Simulation summary

## titanium mononitride (Fm-3m), unsupported nanowire of diameter 1.84 nm with its axis along [110], made, longitudinal transport at 300 K, one 84-atom Ti42N42 unit per period
RPBE on rescaled r²SCAN geometries results
remark: not checked against measurements; the k-mesh may miscount a channel
conductance in the ballistic limit (Fermi energy shifted by -0.2 eV): 12.2 G₀
conductance in the ballistic limit (Fermi energy shifted by -0.1 eV): 10.7 G₀
conductance in the ballistic limit (Fermi energy shifted by +0.1 eV): 13.3 G₀
conductance in the ballistic limit (Fermi energy shifted by +0.2 eV): 14.8 G₀

## α-quartz SiO2(10-10) with 7.6 vicinal silanols per nm², after replacing 7.6 OH per nm² by Cl, 1.31 nm^2 surface supercell
HSE06//r²SCAN+rVV10 results
vacuum-level shift ΔE_vac from the unmodified surface, with the slab-interior potential as reference: 0.27 eV